SrCaRu2O6 [Amm2] | r2SCAN | DOS within ~0.4 eV of EF 0.628 states/eV per atom
Ru4Rh5 [I4/mmm], palladium substituting for rhodium (next to 8 Rh and 4 Ru), 1/15 substitution | HSE06 | DOS within ~0.4 eV of EF 0.696 states/eV per atom
Y4Cu2ZnGa [R-3m], Sn substituting for Ga, 1 in 4 | r2SCAN | DOS within ~0.4 eV of EF 0.685 states/eV per atom
L12 Ni3Ge, scandium substituting for nickel, 1/24 substitution | PBEsol | DOS within ~0.4 eV of EF 0.586 states/eV per atom
Pd6SiSb2 [P31m], arsenic substituting for antimony, 1/12 substitution | rMS-RPBEl | DOS within ~0.4 eV of EF 0.344 states/eV per atom
Ti6MnP2 [P31m], V substituting for Ti (12-fold site), 1 in 18 | r2SCAN-L | DOS within ~0.4 eV of EF 0.990 states/eV per atom
SrMgPtGa2 [C2], Ba substituting for Sr, 1 in 5 | r2SCAN | DOS within ~0.4 eV of EF 0.465 states/eV per atom
AlB2-type ScB2 [P6/mmm], tungsten substituting for scandium, 1/8 substitution | WC | DOS within ~0.4 eV of EF 0.228 states/eV per atom